DFT results

Q: What does CCSD(T)//ωB97X-D3(BJ) give for the gas-phase ion-pair formation e⁻ + YCl2(NHMe) → YCl(NHMe)⁺ + Cl⁻ + e⁻ (remark: not checked against measurements)?
A: The reaction threshold energy from thermochemistry at 0 K is 7.81 eV.

Q: What does CCSD(T)//ωB97X-D3(BJ) give for the gas-phase dissociative ionization e⁻ + GeH2(PMe3) → GeH2 + PMe3⁺ + 2 e⁻ (remark: not checked against measurements)?
A: The reaction threshold energy from thermochemistry at 0 K is 9.28 eV.

Q: What does B2GP-PLYP-D3(BJ)//ωB97X-D3(BJ) give for the electron-attachment-induced fragmentation of vapor-phase IrH₂F₂ into IrH₂F⁻ and neutral F (remark: not checked against measurements)?
A: The reaction threshold energy from thermochemistry at 0 K is 1.75 eV.

Q: What does ωB97M-V//ωB97X-D3(BJ) give for the gas-phase dissociative ionization e⁻ + SiMe3(nPr) → SiMe3⁺ + nPr + 2 e⁻ (remark: not checked against measurements)?
A: The reaction threshold energy from thermochemistry at 0 K is 9.91 eV.

Task: estimate the ωB97M-V//ωB97X-D3(BJ) result for the gas-phase dissociative ionization e⁻ + GaCl2(OMe) → GaCl2 + OCH3⁺ (rearranged) + 2 e⁻ (remark: not checked against measurements).
Answer: reaction threshold energy from thermochemistry at 0 K 10.75 eV

Q: What does r²SCAN-D4//ωB97X-D3(BJ) give for gas-phase negative ion formation via e⁻ + SbF₂Br → SbFBr + F⁻ (remark: not checked against measurements)?
A: The reaction threshold energy from thermochemistry at 0 K is 1.47 eV.

Task: estimate the B2GP-PLYP-D3(BJ)//ωB97X-D3(BJ) result for the gas-phase dissociative electron attachment e⁻ + C2F5I → CF2I⁻ + CF3 (parent molecule: pentafluoroiodoethane) (remark: not checked against measurements).
Answer: reaction threshold energy from thermochemistry at 0 K 1.36 eV

Task: estimate the r²SCAN-D4//ωB97X-D3(BJ) result for the electron-attachment-induced fragmentation of vapor-phase ZnFCl into ZnF⁻ and neutral Cl (remark: not checked against measurements).
Answer: reaction threshold energy from thermochemistry at 0 K 2.47 eV

Q: What does ωB97M-V//ωB97X-D3(BJ) give for gas-phase negative ion formation via e⁻ + H₂CS → HCS + H⁻ (remark: not checked against measurements)?
A: The reaction threshold energy from thermochemistry at 0 K is 3.16 eV.

Q: What does ωB97M-V//ωB97X-D3(BJ) give for the gas-phase reaction e + IrH₂Cl → IrHCl + H⁺ + 2e (remark: not checked against measurements)?
A: The reaction threshold energy from thermochemistry at 0 K is 16.48 eV.

Q: What does CCSD(T)//ωB97X-D3(BJ) give for the gas-phase dissociative electron attachment e⁻ + TeH(iPr) → TeH + iPr⁻ (remark: not checked against measurements)?
A: The reaction threshold energy from thermochemistry at 0 K is 2.29 eV.

Q: What does r²SCAN-D4//ωB97X-D3(BJ) give for the electron-impact fragmentation of RhF₃ gas into the cation RhF₂⁺ and the atomic anion F⁻ (remark: not checked against measurements)?
A: The reaction threshold energy from thermochemistry at 0 K is 10.30 eV.

Task: estimate the r²SCAN-D4//ωB97X-D3(BJ) result for the gas-phase dissociative electron attachment e⁻ + As(tBu)Cl2 → AsCl2⁻ + tBu (remark: not checked against measurements; a ground state's spin is unsure).
Answer: reaction threshold energy from thermochemistry at 0 K 0.57 eV

Q: What does r²SCAN-D4//ωB97X-D3(BJ) give for the gas-phase dissociative electron attachment e⁻ + TeMe(SMe) → TeMe⁻ + SMe (remark: not checked against measurements)?
A: The reaction threshold energy from thermochemistry at 0 K is 0.48 eV.

Q: What does CCSD(T)//ωB97X-D3(BJ) give for the gas-phase dissociative ionization e⁻ + dmap → CH2NMe2 + MeCHO⁺ + 2 e⁻ (parent molecule: 1-dimethylamino-2-propoxyl radical) (remark: not checked against measurements)?
A: The reaction threshold energy from thermochemistry at 0 K is 10.15 eV.

Task: estimate the r²SCAN-D4//ωB97X-D3(BJ) result for dissociative attachment of an electron to the isolated 1:1 pyridine adduct of GeH₂ to give the GeH₂⁻ anion and free pyridine (py: pyridine) (remark: not checked against measurements).
Answer: reaction threshold energy from thermochemistry at 0 K -0.11 eV